r2SCAN+U predicts that K2LaPuO4 (P2/m) has a mean Bader basin volume (K) of 19.7 Å³, a mean Bader basin volume (La) of 19.2 Å³, a mean Bader basin volume (Pu) of 19.2 Å³ and a mean Bader basin volume (O) of 16.6 Å³. r2SCAN+rVV10 gives orthorhombic CuScSn2Se5 (#36) a states at the Fermi level per eV per atom of its element (Cu 3d) of 0.61, a states at the Fermi level per eV per atom of its element (Sc 3d) of 0.24, a states at the Fermi level per eV per atom of its element (Sn 5s) of 0.24, a states at the Fermi level per eV per atom of its element (Sn 5p) of 0.20 and a states at the Fermi level per eV per atom of its element (Se 4p) of 0.54. r2SCAN+rVV10 gives triclinic C14H12Co3N2O12 (#2) an electron density of states mass of 3.1 m_e, an effective density of conduction states at 300 K of 1.3e+20 per cm³, a distance to the next conduction band of its spin of 0.11 eV, a distance to the conduction bottom of the other spin of 0.32 eV, a hole density of states mass of 12 m_e and an effective density of valence states at 300 K of 9.8e+20 per cm³. r2SCAN+rVV10 predicts that monoclinic K2PrSmS4 (#10) has an electron mass (at 6° from a) of 0.53 m_e, an electron mass (along b) of 0.54 m_e and an electron mass (at 6° from the normal to the ab plane) of 0.77 m_e. DFT (r2SCAN) predicts that LaCo5Si3 (Cmcm) has a volume of 14.1 Å³/atom. hybrid DFT (HSE06) gives tetragonal LaEu4O5 (#139) a calculated band gap of 0.00 eV. r2SCAN+rVV10 shifted to the HSE06 gap gives Ra2OCl2 (Ibam) a refractive index at long wavelengths of 1.77, an electronic permittivity of 3.12, a refractive index at 589 nm of 1.79, a birefringence at long wavelengths of 0.017, a birefringence at 589 nm of 0.018 and a Abbe number of 40. r2SCAN+rVV10 predicts that La6FeBi2 (Fm-3m) has a bulk modulus of 42 GPa.